First-principles data

hydroxylated wurtzite ZnO(10-10) with 3.0 on-top OH, 3.0 μ-OH and 3.0 H2O per square nanometre, N atom (in C8H25HfN4; bonded to H, 2 C and Hf; donating an H bond to O) of reacted Hf(NMe2)4 (turned into C8H25HfN4 (with H from the slab, on O)), coverage 0.75 per nm²
functional: PBEsol ΔSCF on r2SCAN+rVV10 geometries
remark: not checked against measurements; other products may be lower
N 1s ΔBE (ref.: N bound to 2 C and 1 Hf in gaseous Hf[N(CH3)2]4): 0.95 eV

CHCHC(ads) → CHC(ads) + CH(ads) on Ni2Al3(10-11) with Al termination
functional: rev-vdW-DF2
remark: not checked against measurements
energy change of the surface reaction, each species adsorbed on its own: -0.34 eV